Calculated properties

crystal & system & theory & remark & result \\
\hline
underdense amorphous InGaZnO4 of density 5.53 g/cm³ & O atom (bonded to 4 Ga at 1.89 to 2.07 Å), quenched structure 7, no defects & r²SCAN with semicore states & such values missed their lab check; a learned potential made the glass & nuclear quadrupole coupling constant C_Q of ¹⁷O -2.25 MHz \\
amorphous indium gallium zinc oxide with an atomic ratio of In:Ga:Zn = 3:1:1 & O atom (bonded to 1 In, 1 Ga and 1 Zn at 1.84 to 2.20 Å), quenched structure 3, no defects & HSE06 on r²SCAN geometries & such values missed their lab check; a learned potential made the glass & nuclear quadrupole coupling constant C_Q of ¹⁷O -3.28 MHz \\
amorphous Ga2O3 & O atom (bonded to 3 Ga; 2.19 Å from the defect) at interstitial H (charge -1; as H on metal; nearest metals Ga at 1.6 Å, Ga at 1.7 Å, Ga at 2.5 Å, Ga at 2.6 Å and Ga at 3.2 Å) & LAK on r²SCAN geometries & such values missed their lab check; a learned potential made the glass; usually not the lowest form at this charge & nuclear quadrupole coupling constant C_Q of ¹⁷O 4.23 MHz \\
amorphous In2O3 & O atom (bonded to 4 In at 2.10 to 2.26 Å), defect-free, quenched sample 2 & LAK on r²SCAN geometries & such values missed their lab check; a learned potential made the glass & nuclear quadrupole coupling constant C_Q of ¹⁷O -2.08 MHz \\
a-In-Ga-O (cation ratio In:Ga = 1:2) & O atom (of a hydroxyl; neighbours Ga at 2.09 Å (which has 5 O), In at 2.22 Å (6 O), Ga at 2.30 Å (5 O); H at 0.978 Å; 0.98 Å from the defect) at interstitial H (charge -1; as a hydroxyl; nearest metals Ga at 2.5 Å, In at 2.6 Å, Ga at 2.6 Å, In at 2.8 Å and Ga at 2.9 Å) & r2SCAN & such values missed their lab check; a learned potential made the glass; metals trap two of the electrons, and in HSE06 such forms are almost never as stable as charge +1; includes a lasting rearrangement of the glass & nuclear quadrupole coupling constant C_Q of ¹⁷O -4.69 MHz; electric-field-gradient (EFG) asymmetry η 0.74 \\
a-In-Ga-O (cation ratio In:Ga = 2:1) & O atom (bonded to 3 Ga; 2.64 Å from the defect) at an O vacancy (charge +2; the missing O was bonded to 3 In and 1 Ga; nearest metals Ga at 2.1 Å, In at 2.2 Å, In at 2.6 Å, In at 2.6 Å and Ga at 3.3 Å) & LAK on r²SCAN geometries & such values missed their lab check; a learned potential made the glass & nuclear quadrupole coupling constant C_Q of ¹⁷O 4.43 MHz \\
amorphous In-Ga-Zn oxide (In:Ga:Zn = 2:2:1) & O atom (bonded to 2 In and 1 Zn at 1.91 to 2.14 Å), defect-free, quenched sample 7 & LAK on r²SCAN geometries & such values missed their lab check; a learned potential made the glass & nuclear quadrupole coupling constant C_Q of ¹⁷O 2.88 MHz \\
amorphous In-Ga-Zn oxide (In:Ga:Zn = 3:1:2) & O atom (bonded to 2 In and 1 Ga; 2.71 Å from the defect) at an O vacancy holding two H (charge 0; as two H on metals; the missing O was bonded to 2 In and 1 Ga; nearest metals In at 1.8 Å, Ga at 2.1 Å, In at 2.4 Å, Ga at 3.1 Å and Zn at 3.4 Å) & r2SCAN & such values missed their lab check; a learned potential made the glass; includes a lasting rearrangement of the glass & nuclear quadrupole coupling constant C_Q of ¹⁷O 5.50 MHz; electric-field-gradient (EFG) asymmetry η 0.25 \\
amorphous indium gallium zinc oxide with an atomic ratio of In:Ga:Zn = 1:1:2 & O atom (bonded to 1 In, 1 Ga and 2 Zn; 2.57 Å from the defect) at an O vacancy holding one H (charge +1; as H on metal; the missing O was bonded to 1 In, 1 Ga and 2 Zn; nearest metals Zn at 1.9 Å, Zn at 1.9 Å, In at 2.3 Å, Ga at 2.9 Å and Ga at 3.6 Å) & LAK on r²SCAN geometries & such values missed their lab check; a learned potential made the glass; the sign means little, as η is near 1 & nuclear quadrupole coupling constant C_Q of ¹⁷O -1.96 MHz \\
amorphous indium gallium zinc oxide with an atomic ratio of In:Ga:Zn = 3:2:1 & O atom (bonded to 2 In, 1 Ga and 1 Zn; 3.85 Å from the defect) at interstitial H (charge -1; as a hydroxyl; nearest metals Zn at 2.6 Å, Ga at 2.6 Å, In at 2.8 Å, Ga at 2.9 Å and Zn at 3.3 Å) & r2SCAN & such values missed their lab check; a learned potential made the glass; metals trap two of the electrons, and in HSE06 such forms are almost never as stable as charge +1; includes a lasting rearrangement of the glass & nuclear quadrupole coupling constant C_Q of ¹⁷O 2.02 MHz; electric-field-gradient (EFG) asymmetry η 0.56 \\
amorphous indium gallium zinc oxide with an atomic ratio of In:Ga:Zn = 1:1:4 & O atom (bonded to 4 Zn; 3.28 Å from the defect) at an O vacancy holding two H (charge +2; as one H on metal and a hydroxyl; the missing O was bonded to 1 Ga and 2 Zn; nearest metals Ga at 1.8 Å, Zn at 1.9 Å, Zn at 2.9 Å, Ga at 3.3 Å and Zn at 3.4 Å) & HSE06 on r²SCAN geometries & such values missed their lab check; a learned potential made the glass & nuclear quadrupole coupling constant C_Q of ¹⁷O 1.49 MHz \\
amorphous indium gallium zinc oxide with an atomic ratio of In:Ga:Zn = 1:4:1 & O atom (bonded to 2 In, 1 Ga and 1 Zn; 3.52 Å from the defect) at interstitial H (charge +1; as a hydroxyl; nearest metals In at 2.5 Å, In at 2.7 Å, Ga at 3.0 Å, In at 3.2 Å and In at 3.3 Å) & LAK on r²SCAN geometries & such values missed their lab check; a learned potential made the glass & nuclear quadrupole coupling constant C_Q of ¹⁷O -3.39 MHz \\